First-principles data

When tetragonal Y2PdAl (P4/mmm, #123) is calculated with DFT-r2SCAN, the average partial charge on yttrium by Bader partitioning is 1.54 e, the average partial charge on palladium by Bader partitioning is -1.75 e and the average partial charge on aluminum by Bader partitioning is -1.32 e.
We ran r2SCAN+rVV10 on monoclinic LaEuBr4 (C2/c, #15) and found that its average partial charge on lanthanum by Bader partitioning is 1.48 e, its average partial charge on europium by Bader partitioning is 1.54 e and its average partial charge on bromine by Bader partitioning is -0.75 e.
We ran DFT-r2SCAN on Pd3Bi2S2 (I213) and found that its average partial charge on palladium by Bader partitioning is -0.09 e, its average partial charge on bismuth by Bader partitioning is 0.68 e and its average partial charge on sulfur by Bader partitioning is -0.54 e.
We ran DFT-r2SCAN on Y2Ag2Al3 (C2/m) and found that its average partial charge on yttrium by Bader partitioning is 1.59 e, its average partial charge on silver by Bader partitioning is -1.76 e and its average partial charge on aluminum by Bader partitioning is 0.12 e.
When triclinic PdSeI2 (P-1, #2) is calculated with r2SCAN+rVV10, the average partial charge on palladium by Bader partitioning is 0.19 e, the average partial charge on selenium by Bader partitioning is -0.01 e and the average partial charge on iodine by Bader partitioning is -0.09 e.
When MgSnMoO6 (P42nm) is calculated with DFT-r2SCAN, the average partial charge on magnesium by Bader partitioning is 1.77 e, the average partial charge on tin by Bader partitioning is 2.63 e, the average partial charge on molybdenum by Bader partitioning is 2.94 e and the average partial charge on oxygen by Bader partitioning is -1.22 e.
We ran r2SCAN+U on monoclinic NaBa2Ni3O6 (C2/m, #12) and found that its average partial charge on sodium by Bader partitioning is 0.86 e, its average partial charge on barium by Bader partitioning is 1.61 e, its average partial charge on nickel by Bader partitioning is 0.99 e and its average partial charge on oxygen by Bader partitioning is -1.17 e.
When hexagonal Y2O2Te (P63/mmc, #194) is calculated with DFT-r2SCAN, the average partial charge on yttrium by Bader partitioning is 2.10 e, the average partial charge on oxygen by Bader partitioning is -1.45 e and the average partial charge on tellurium by Bader partitioning is -1.29 e.
We ran DFT-r2SCAN on orthorhombic Ta3Nb2B6 (Cmmm, #65) and found that its average partial charge on tantalum by Bader partitioning is 1.27 e, its average partial charge on niobium by Bader partitioning is 1.10 e and its average partial charge on boron by Bader partitioning is -1.00 e.
When trigonal HfFe8Al3 (P3m1, #156) is calculated with DFT-r2SCAN, the average partial charge on hafnium by Bader partitioning is 1.44 e, the average partial charge on iron by Bader partitioning is -0.56 e and the average partial charge on aluminum by Bader partitioning is 1.02 e.
When tetragonal Ca2IrCu3Ga4 (P-4m2, #115) is calculated with DFT-r2SCAN, the average partial charge on calcium by Bader partitioning is 1.40 e, the average partial charge on iridium by Bader partitioning is -1.16 e, the average partial charge on copper by Bader partitioning is -0.47 e and the average partial charge on gallium by Bader partitioning is -0.06 e.
We ran DFT-r2SCAN on tetragonal Zr2TiInN (P4/mmm, #123) and found that its average partial charge on zirconium by Bader partitioning is 1.26 e, its average partial charge on titanium by Bader partitioning is 1.03 e, its average partial charge on indium by Bader partitioning is -1.50 e and its average partial charge on nitrogen by Bader partitioning is -2.04 e.
We ran DFT-r2SCAN on tetragonal CuAu9In2 (P4/mmm, #123) and found that its average partial charge on copper by Bader partitioning is 0.41 e, its average partial charge on gold by Bader partitioning is -0.25 e and its average partial charge on indium by Bader partitioning is 0.92 e.
We ran DFT-r2SCAN on Y3Ir2Si (Pnma) and found that its average partial charge on yttrium by Bader partitioning is 1.64 e, its average partial charge on iridium by Bader partitioning is -2.59 e and its average partial charge on silicon by Bader partitioning is 0.26 e.
We ran DFT-r2SCAN on orthorhombic ScTi5Fe6 (Immm, #71) and found that its average partial charge on scandium by Bader partitioning is 1.39 e, its average partial charge on titanium by Bader partitioning is 1.29 e and its average partial charge on iron by Bader partitioning is -1.31 e.
We ran r2SCAN+rVV10 on monoclinic C16H12BrN (C2, #5) and found that its average partial charge on carbon by Bader partitioning is 0.04 e, its average partial charge on hydrogen by Bader partitioning is 0.07 e, its average partial charge on nitrogen by Bader partitioning is -1.31 e and its average partial charge on bromine by Bader partitioning is -0.08 e.